Computed values

Formula & Space group & Case & Method & Remark & Relaxation energy (charge -1, from the geometry of charge -2) [eV] & Huang Rhys factor (charge -1, from the geometry of charge -2) & Effective phonon energy (charge -1, along the -1/-2 configuration coordinate) [meV] & Relaxation energy (charge -2, from the geometry of charge -1) [eV] & Huang Rhys factor (charge -2, from the geometry of charge -1) & Effective phonon energy (charge -2, along the -1/-2 configuration coordinate) [meV] \\
\hline
monoclinic HfO2 & P21/c & In on Hf's site next to a vacancy of O, on the O site with 3 Hf neighbours at a mean 2.08 Å, net spin 0 μB at charge -1 and 1 μB at charge -2 & DD-r²SCAN & such values missed their lab check & 0.94 & 25 & 31 & 0.83 & 22 & 30 \\